When Pt on Si's site next to interstitial H in diamond cubic Si (Fd-3m) (charge +1) is calculated with r²SCAN (remark: such values missed their lab check; one k-point can split like atoms by about 0.3 eV; the frozen core may make Si's shifts 10 to 20% too large), the Si 2p core-electron binding energy shift ΔCEBE referenced to defect-free bulk (initial-state model, mean of 2 atoms at a distance of 3.9 Å from the defect centre) is 0.32 eV, the initial-state shift in Si 2p core-electron binding energy (ΔCEBE) from its perfect-crystal value, for a single atom 4.1 Å from the defect center is 0.20 eV and the Si 2p core-electron binding energy shift ΔCEBE referenced to defect-free bulk (initial-state model, mean of 2 atoms at a distance of 4.4 Å from the defect centre) is 0.27 eV.